Calculated properties

- In3GaAl2Sb6 [P-4m2], neutral Sb vacancy (site 3 of 3), 24-atom cell, from the pure elements: PW91 (remark: doubtful: it includes the strain energy of another functional's geometry) ΔE_f 2.04 eV
- Si2CO6 [C2], neutral C vacancy, 36-atom cell, from the pure elements: PBEsol ΔE_f 10.01 eV
- rhombohedral Mg4TeSe3 [R3m], V(Se) (q = 0) defect (site 2 of 3), biaxial ε_∥ = -3%, (0001) plane in the ordered lattice's basis, cell size 32 atoms, μ_i at pure-element values: PET-OMAD-S+D3(BJ) (machine-learned potential) ΔE_f 4.01 eV
- cubic GaIn3N4 [P-43m], In(i) (q = 0) defect, 32-atom cell, μ_i = μ_i(pure element): PBEsol (remark: doubtful: it includes the strain energy of another functional's geometry) ΔE_f 5.21 eV
- monoclinic Hf3TiSe8 [P2/m], V(Hf) (q = 0) defect (site 3 of 3), 24-atom cell, μ_i = μ_i(pure element): PBE+D3(BJ) (remark: doubtful) ΔE_f 6.83 eV
- zinc-blende GaAs [F-43m], neutral Ga vacancy, 32-atom cell, Ga-rich: PBEsol ΔE_f 3.37 eV
- rhombohedral Li4NI [R-3m], V(Li) (q = 0) defect (6-fold site), 24-atom cell, μ_i = μ_i(pure element): LDA ΔE_f 1.54 eV
- L11 PtPd, V(Pd) (q = 0) defect, supercell of 32 atoms, under palladium-rich conditions: PET-OMat-S (machine-learned potential) ΔE_f 0.86 eV
- rhombohedral lead metagermanate (PbGeO3) [R3c], V(Ge) (q = 0) defect, 30-atom cell, μ_i = μ_i(pure element): PET-OMat-S (machine-learned potential) ΔE_f 4.71 eV
- cubic PbGe [F-43m], V(Ge) (q = 0) defect, supercell of 32 atoms, under germanium-rich conditions: PBE ΔE_f 0.73 eV
- rhombohedral Y2ScAlN4 [R3m], V(Sc) (q = 0) defect, 32-atom cell, μ_i = μ_i(pure element): SevenNet-0 (machine-learned potential) ΔE_f 8.09 eV
- orthorhombic KHg2 [Imma], Hg(i) (q = 0) defect, supercell of 24 atoms, under potassium-rich conditions: r2SCAN ΔE_f 0.92 eV
- tetragonal Sc3InN4 [I4/mmm], V(Sc) (q = 0) defect (site 1 of 2), 32-atom cell, μ_i = μ_i(pure element): SevenNet-0 (machine-learned potential) ΔE_f 7.50 eV
- tetragonal MgCd2ZnSe4 [I-4], Mg(Zn) (q = 0) defect, 32-atom cell, μ_i = μ_i(pure element): MACE-MPA-0 (machine-learned potential) ΔE_f -1.08 eV
- 15R-SiC [R3m], neutral C vacancy (site 5 of 5), 70-atom cell, Si-rich: PBEsol ΔE_f 4.23 eV
- hexagonal W5Ge3 [P63/mcm], V(Ge) (q = 0) defect, supercell of 32 atoms, under germanium-rich conditions: PET-OMAD-S (machine-learned potential) ΔE_f 1.54 eV